Computed values

Formula, Case, Theory, Remark, Vibrational frequency in the harmonic approximation [cm-1]
α-cristobalite SiO2(101) with 4.9 single silanols per nm², "band of the rock of CH3 bonded to C (the 3rd highest in wavenumber of 3 such; one mode per cell) at the reacting site after the step O-H* + Mo(NtBu)2(NMe2)2 → O-Mo(NtBu)2(NMe2)* + HNMe2, 1.6 nm² cell", PBEsol, "such values missed their lab check in r2SCAN+rVV10; the product may have lower forms; less sure, as it couples to atoms that were held", 553